Compound & Case & Theory & Remark & Result \\
\hline
oxygen interstitial defect in a-In-Zn-O, In/Zn = 1/3 & at a site where it rests at charge 0 as a peroxide ion, with O bonded to Zn at 1.94 Å, In at 2.17 Å, and O bonded to Zn at 1.98 Å, In at 2.24 Å, In at 2.63 Å & r²SCAN & a learned potential made the glass; not checked against measurements, and a related check on crystals missed; a single hole may be bound too weakly; one site in one model; includes a lasting rearrangement of the glass & defect correlation energy U_eff -0.60 eV \\
N_O defect in a-In-Ga-O (In/Ga = 1/2) & O site, d(O–Ga) = 1.93, 1.95, 1.97 Å and d(O–In) = 2.15 Å in the defect-free cell & HISS & a learned potential made the glass; not checked against measurements, and a related check on crystals missed; a single hole may be bound too weakly; one site in one model; may include the glass's own relaxation; includes a lasting rearrangement of the glass & defect correlation energy U_eff 0.43 eV \\
Ga vacancy near the interface of Al2O3 on GaN(0001) & 3.4 Å inside GaN from its Ga-polar (0001) interface with Al2O3 (interface 1), bonded to 4 N & TASK & one site in one model; the defect moves or rebonds away from this site; includes a wider rearrangement of the stack; not converged with the cell's size; the same calculation in HSE06 missed its lab check & effective Hubbard correlation energy U of the defect at charge +3 1.08 eV; effective Hubbard correlation energy U of the defect at charge +2 1.57 eV; effective Hubbard correlation energy U of the defect at charge +1 -2.01 eV \\
interstitial molecular O2 in amorphous Ga2O3 & site next to a void, relaxing at q = 0 to triplet O2 with no O–metal bonds & HSE06 & a learned potential made the glass; not checked against measurements, and a related check on crystals missed; one site in one model & defect correlation energy U_eff -1.51 eV \\
interstitial H near the interface of nitrided SiO2 on 4H-SiC(11-20) & 5.5 Å into the amorphous SiO2 from interface 1, bonded to 1 O at charge +1, bonded to 1 Si at charge -1 & HISS & one site in one model; its depth differs with its charge; the same calculation in HSE06 missed its lab check & effective Hubbard correlation energy U of the defect at charge 0 -1.18 eV \\
peroxide defect (q = +2) formed by hole self-trapping in amorphous In-Ga oxide with In:Ga = 3:1 & on atoms at most a few Å from an O site at the VB maximum, starting bond distances to Ga/In/In = 1.81/2.08/2.09 Å & DD-PBE0 & a learned potential made the glass; not checked against measurements, and a related check on crystals missed; a single hole may be bound too weakly; one site in one model & defect correlation energy U_eff -0.72 eV \\
H interstitial near the amorphous HfO2/amorphous SiO2 interface & on the a-SiO2 side, 4.0 Å from interface 2, bonds: 1 O at charge +1, 1 Si at charge -1 & r²SCAN & one site in one model; includes a wider rearrangement of the stack; its depth differs with its charge; the same calculation in HSE06 missed its lab check & effective Hubbard correlation energy U of the defect at charge 0 -1.71 eV \\
N_O defect in a-In-Ga-O (In/Ga = 1/1) & on a fourfold-coordinated O site with Ga (1.98, 2.04 Å) and In (2.16, 2.54 Å) neighbors in the defect-free host & DD-PBE0 & a learned potential made the glass; not checked against measurements, and a related check on crystals missed; a single hole may be bound too weakly; one site in one model & defect correlation energy U_eff -0.64 eV \\
N_O defect in a-Ga-Zn-O (Ga/Zn = 1/5) & oxygen position formerly bound to one gallium (1.82 Å) and three zinc atoms (1.94, 2.07, 2.11 Å) & r²SCAN & a learned potential made the glass; not checked against measurements, and a related check on crystals missed; a single hole may be bound too weakly; one site in one model; includes a lasting rearrangement of the glass & defect correlation energy U_eff 0.01 eV \\
Si vacancy close to the SiO2/strained Si0.75Ge0.25(001) interface (in-plane lattice constant of Si) & 4.8 Å into Si0.75Ge0.25 from interface no. 2, site having 1 Ge and 3 Si atoms as bonding partners & TASK & one site in one model; a nearby site is lower; a lower state of another sort isn't counted; includes a wider rearrangement of the stack; the same calculation in HSE06 missed its lab check & effective Hubbard correlation energy U of the defect at charge -1 0.38 eV \\
low-density amorphous InGaZnO4 (mass density 4.75 g/cm³) containing an O_i defect & site forming a peroxide in charge state 0, one O bonded to two Ga (1.90 and 1.95 Å), the other to Zn (2.07 Å) and In (2.33 Å) & HISS & a learned potential made the glass; not checked against measurements, and a related check on crystals missed; a single hole may be bound too weakly; one site in one model & defect correlation energy U_eff -0.23 eV \\
interstitial O in amorphous In-Ga-Zn oxide (In:Ga:Zn = 4:1:1) & at a site where it rests at charge 0 as a peroxide ion, with O bonded to In at 2.15 Å, In at 2.37 Å, and O bonded to In at 2.15 Å, In at 2.28 Å, In at 2.38 Å & HSE06 & a learned potential made the glass; not checked against measurements, and a related check on crystals missed; a single hole may be bound too weakly; one site in one model & defect correlation energy U_eff -0.98 eV \\
defect of charge +2 consisting of holes self-trapped as a peroxide in an amorphous oxide of indium, gallium and zinc in the atomic ratio 3:1:1 & location: within a few Å of O (VBM site), original bonds: Zn 1.93 Å, In 2.15 Å, In 2.22 Å, In 2.26 Å & DD-PBE0 & a learned potential made the glass; not checked against measurements, and a related check on crystals missed; a single hole may be bound too weakly; one site in one model; includes a lasting rearrangement of the glass & defect correlation energy U_eff -1.27 eV \\
oxygen interstitial defect in a-In-Zn-O, In/Zn = 1/1 & at a site where it rests at charge 0 as a peroxide ion, with O bonded to Zn at 2.04 Å, In at 2.21 Å, Zn at 2.27 Å, and O bonded to Zn at 2.07 Å, In at 2.17 Å, Zn at 2.28 Å & HSE06 & a learned potential made the glass; not checked against measurements, and a related check on crystals missed; a single hole may be bound too weakly; one site in one model & defect correlation energy U_eff -0.38 eV \\
an O vacancy near the interface of Al2O3 on Al0.25Ga0.75N(0001) & 3.0 Å into the amorphous Al2O3 from interface 1, the Ga face, (0001), of Al0.25Ga0.75N against Al2O3, at a site bonded to 4 Al & HISS & one site in one model; a lower structure may be missing; the same calculation in HSE06 missed its lab check & effective Hubbard correlation energy U of the defect at charge +1 0.22 eV \\
N on O's site in amorphous In-Ga oxide (In:Ga = 2:1) & at an O site originally bonded to Ga at 1.83 Å, In at 2.11 Å, In at 2.19 Å & HSE06 (relaxed in HSE06) & a learned potential made the glass; not checked against measurements, and a related check on crystals missed; one site in one model & defect correlation energy U_eff 0.53 eV \\
near-interface Ge vacancy in a pseudomorphic Si0.5Ge0.5/Si(001) heterostructure & 0.7 Å into Si0.5Ge0.5 from interface no. 1, site having 1 Ge and 3 Si atoms as bonding partners & HISS & one site in one model; a nearby site is lower; a lower state of another sort isn't counted; includes a wider rearrangement of the stack; the same calculation in HSE06 missed its lab check & effective Hubbard correlation energy U of the defect at charge -1 0.28 eV \\
an O vacancy near the interface of amorphous ZrO2 on amorphous Al2O3 & 5.2 Å into the amorphous Al2O3 from interface 2, at a site bonded to 3 Al & HSE06 & one site in one model; a lower structure may be missing; this method missed its lab check & effective Hubbard correlation energy U of the defect at charge +1 -0.58 eV \\
an N vacancy near the interface of Si3N4 on Si(001) & 3.7 Å into the amorphous Si3N4 from interface 1, at a site bonded to 3 Si & HISS & one site in one model; the same calculation in HSE06 missed its lab check & effective Hubbard correlation energy U of the defect at charge 0 0.20 eV \\
interstitial hydrogen close to the interface of SiO2 with the (001) face of silicon (model 2) & on the a-SiO2 side, 5.3 Å from interface 1, bonds: 1 O at charge +1, 1 Si at charge -1 & r²SCAN & one site in one model; its depth differs with its charge; the same calculation in HSE06 missed its lab check & effective Hubbard correlation energy U of the defect at charge 0 -0.98 eV \\
defect of charge +2 consisting of holes self-trapped as a peroxide in an amorphous oxide of indium, gallium and zinc in the atomic ratio 4:2:3 & on atoms at most a few Å from an O site at the VB maximum, starting bond distances to Zn/In/In = 1.91/2.11/2.12 Å & HSE06 & a learned potential made the glass; not checked against measurements, and a related check on crystals missed; a single hole may be bound too weakly; one site in one model & defect correlation energy U_eff -0.15 eV \\
silicon dangling bond backed by one germanium, one oxygen and one silicon atom near the interface of HfO2/SiO2 on Si0.75Ge0.25(001) strained to the silicon lattice & 0.6 Å from interface 1 into the Si0.75Ge0.25, whose upper (001) face abuts SiO2 & HSE06 & one site in one model; this method failed its lab check on Si and SiC & effective Hubbard correlation energy U of the defect at charge 0 0.86 eV \\
N vacancy near the interface of Si3N4 on the polar faces of Al0.25Ga0.75N & d = 5.8 Å from interface 2 into Al0.25Ga0.75N, (000-1) N-face of Al0.25Ga0.75N abutting Si3N4, NN: 2 Al + 2 Ga & HSE06 & one site in one model; this method missed its lab check & effective Hubbard correlation energy U of the defect at charge +2 0.04 eV; effective Hubbard correlation energy U of the defect at charge +1 2.78 eV \\
self-trapped holes (a peroxide at charge +2) in amorphous In-Ga-Zn oxide (In:Ga:Zn = 1:2:1) & on atoms within a few Å of an O site at the top of the valence band, originally bonded to Ga at 1.92 Å, Zn at 1.92 Å, Zn at 1.95 Å, In at 2.41 Å & DD-PBE0 & a learned potential made the glass; not checked against measurements, and a related check on crystals missed; a single hole may be bound too weakly; one site in one model; includes a lasting rearrangement of the glass & defect correlation energy U_eff -0.54 eV \\
N_O in amorphous In-Ga-Zn-O (In:Ga:Zn = 2:3:1) & on a fourfold-coordinated O site with Ga (1.87, 2.04 Å) and In (2.26, 2.41 Å) neighbors in the defect-free host & HSE06 & a learned potential made the glass; not checked against measurements, and a related check on crystals missed; a single hole may be bound too weakly; one site in one model; may include the glass's own relaxation & defect correlation energy U_eff 0.01 eV \\
missing O atom near the interface of amorphous HfO2 with amorphous InGa3Zn2O8 & at a depth of 1.0 Å in amorphous HfO2 from interface 1, 3-fold coordinated by Hf & HSE06 & one site in one model; includes a wider rearrangement of the stack; a lower structure may be missing; this method missed its lab check & effective Hubbard correlation energy U of the defect at charge +1 -1.26 eV \\
H interstitial near the amorphous HfO2/monolayer MoS2 interface & charge-dependent bonding (+1: 1 Hf + 1 O, -1: 2 Hf), 4.3 Å within a-HfO2 from interface 1 & HSE06+D3(BJ) & one site in one model; its depth differs with its charge; this method missed its lab check & effective Hubbard correlation energy U of the defect at charge 0 -4.03 eV \\
H interstitial near the SiO2/GaN(1-100) interface & 5.7 Å into the GaN from interface 1, bonded to 1 Ga + 1 N at charge +1, bonded to 3 Ga at charge -1 & HISS & one site in one model; the H stays a proton, with its electrons on the stack's own atoms; the same calculation in HSE06 missed its lab check & effective Hubbard correlation energy U of the defect at charge 0 -1.31 eV \\
oxygen interstitial defect in a-Ga-Zn-O, Ga/Zn = 5/1 & at a site where it rests at charge 0 as a peroxide ion, with O bonded to Ga at 1.87 Å, and O bonded to Ga at 1.87 Å, Ga at 2.11 Å & HSE06 (relaxed in HSE06) & a learned potential made the glass; not checked against measurements, and a related check on crystals missed; one site in one model; includes a lasting rearrangement of the glass & defect correlation energy U_eff -0.73 eV \\
O vacancy near the interface of SiO2 on Si3N4 & at a depth of 2.6 Å in amorphous SiO2 from interface 2, 2-fold coordinated by Si & HISS & one site in one model; not converged with the cell's size; the same calculation in HSE06 missed its lab check & effective Hubbard correlation energy U of the defect at charge +1 -1.13 eV \\
interstitial molecular O2 in amorphous In2O3 & site next to a void, relaxing at q = 0 to triplet O2 with no O–metal bonds & r²SCAN & a learned potential made the glass; not checked against measurements, and a related check on crystals missed; one site in one model; in a larger cell the conduction band may take its electrons & defect correlation energy U_eff 0.49 eV \\
missing O atom near the interface of amorphous Al2O3 with amorphous InGa3Zn2O8 & at a depth of 4.2 Å in amorphous Al2O3 from interface 1, 4-fold coordinated by Al & TASK & one site in one model; a lower structure may be missing; the same calculation in HSE06 missed its lab check & effective Hubbard correlation energy U of the defect at charge +1 -0.93 eV \\